Calculated properties

## BaGe2As2 [P42mc], temperature: 300
Boltzmann equation in PET-MAD, on a structure that the potential relaxed and DFT didn't results
mean lattice thermal conductivity at 300 K by the Boltzmann equation in a learned potential: 1.47 W/(m K)
lattice thermal conductivity in its best direction at 300 K by the Boltzmann equation in a learned potential: 1.51 W/(m K)
lattice thermal conductivity in its worst direction at 300 K by the Boltzmann equation in a learned potential: 1.45 W/(m K)
ratio of the best direction's lattice thermal conductivity to the worst's at 300 K by the Boltzmann equation in a learned potential: 1.04
mean lattice thermal conductivity with one isotope of each element at 300 K by the Boltzmann equation in a learned potential: 1.49 W/(m K)
mean width of the phonons, as a share of their frequency, at 300 K by the Boltzmann equation in a learned potential: 1.65 %